Simulation summary

PET-MAD-S 1.6 (machine-learned potential) predicts that SnNiIrZr in R3m, #160 (uniaxial strain ∥ [112̄0]: -2.4%) has an energy relative to the unstrained cell of -4.520 meV/atom and a uniaxial stress, positive in tension of -1.450 GPa.

r²SCAN predicts that Ni₆TiSi in P4/mmm, #123 has a density of 8.163 g/cm³, a mean distance to the nearest neighbour of 2.454 Å, a lattice constant a of 3.534 Å, a lattice constant c of 6.972 Å and a mean distance from the Si site to its 12 nearest neighbours of 2.459 Å.